Task: estimate the B3LYP-D4/C-PCM result for the second transition state in the aqueous cleavage of the Si-Si bond of Si(OSiH3)2(SiH3)-SiH3 (a cluster model of silicon under its native oxide) by HF (3 further explicit waters, etchant at 1 mol/L, associative path; at this point: Si-Si breaks and 2 H transfers).
Answer: d(Si–Si) for the bond to the leaving group 3.475 Å and magnitude of the imaginary vibrational frequency 84 cm⁻¹